Simulation summary

1. AgO₇ScV₂ [C2, #5]: r²SCAN-L formation enthalpy -2.53 eV atom⁻¹
2. Ag₃Sr [R3̄m, #166]: MACE-MPA-0 (machine-learned potential) formation enthalpy -0.21 eV atom⁻¹
3. Ge₂Pt₃SiZr₃ [P6̄2m, #189]: optB88-vdW (remark: doubtful: it includes the strain energy of another functional's geometry) formation enthalpy -0.92 eV atom⁻¹
4. BrI₅K₂V [I4mm, #107]: DFT (LDA) (remark: doubtful: it includes the strain energy of another functional's geometry) formation enthalpy -1.37 eV atom⁻¹
5. InPtTi₆ [Pm3̄, #200]: optB88-vdW formation enthalpy -0.39 eV atom⁻¹
6. niobium(IV) sulfide [P6₃/mmc, #194], started as P63/mmc: MACE-MPA-0 (machine-learned potential) (remark: doubtful: it includes the strain energy of another functional's geometry) formation enthalpy -0.99 eV atom⁻¹; vs observed: NbS2 (phase not stated): formation enthalpy -356 kJ/mol (298.15 K)
7. Mg3CdHfO6 [R3m]: DFT (LDA) (remark: doubtful: it includes the strain energy of another functional's geometry) formation enthalpy -2.60 eV atom⁻¹
8. Ag₅Ti₂ [I4/mmm, #139]: PET-OMat-S (machine-learned potential) formation enthalpy -0.04 eV atom⁻¹
9. Nb₅W [P4/mmm, #123]: MACE-MPA-0 (machine-learned potential) formation enthalpy 0.00 eV atom⁻¹
10. Ag₂CdPbSSe₃ [Amm2, #38]: DFT-PBEsol formation enthalpy -0.18 eV atom⁻¹
11. FeNi₄Pt₄Ru [P4mm, #99]: DFT-PBEsol formation enthalpy -0.04 eV atom⁻¹
12. Al₅Co₄Pt [P4/mmm, #123]: DFT-r2SCAN formation enthalpy -0.64 eV atom⁻¹